1. S4Se2SnTa2 in P3m1, trigonal: vdW-DF-cx mean density of states in a window of roughly ±0.2 eV centred on E_F 0.696 states/eV per atom
2. NiPtSe2 in Pnnm, orthorhombic, using the NiPdSe2 cell parameters: HSE06 mean density of states in a window of roughly ±0.2 eV centred on E_F 0.318 states/eV per atom
3. Nb2ScTa6 in P-3m1, trigonal, [11-20] axis strained uniaxially by +1%: PBEsol mean density of states in a window of roughly ±0.2 eV centred on E_F 1.250 states/eV per atom, elastic strain energy 0.695 meV per atom, uniaxial stress (tension positive) 1.274 GPa
4. RhTa in Pm-3m, cubic: WC mean density of states in a window of roughly ±0.2 eV centred on E_F 1.419 states/eV per atom, mean Fermi speed 4.354 10⁵ m/s
5. CaAg2Ge2 in I4/mmm, +4.5% biaxial strain in the (001) plane: AM05 mean density of states in a window of roughly ±0.2 eV centred on E_F 0.310 states/eV per atom
6. I6TaZr in P-31m, trigonal: mTASK (remark: doubtful: a missing or small moment may come from starting with too little spin, or none) mean density of states in a window of roughly ±0.2 eV centred on E_F 0.942 states/eV per atom
7. PbSn2Ti3Zr3 in P-62m, hexagonal: HISS+SOC mean density of states in a window of roughly ±0.2 eV centred on E_F 0.466 states/eV per atom
8. CrF6W in R-3, rhombohedral: PBEsol (remark: doubtful: a missing or small moment may come from starting with too little spin, or none) mean density of states in a window of roughly ±0.2 eV centred on E_F 0.983 states/eV per atom, near-E_F spin polarization -33.20 %, largest atomic spin magnetic moment 3.446 μ_B
9. Bi2PS in R-3m, rhombohedral: LDA (remark: doubtful) mean density of states in a window of roughly ±0.2 eV centred on E_F 0.458 states/eV per atom
10. CoRu4Zr5 in P4/mmm, tetragonal: TASK mean density of states in a window of roughly ±0.2 eV centred on E_F 0.405 states/eV per atom
11. Ag6CaSn2 in P4/mmm, tetragonal: HSE06 mean density of states in a window of roughly ±0.2 eV centred on E_F 0.243 states/eV per atom
12. AsNiZn in P4/nmm, tetragonal: LDA mean density of states in a window of roughly ±0.2 eV centred on E_F 0.436 states/eV per atom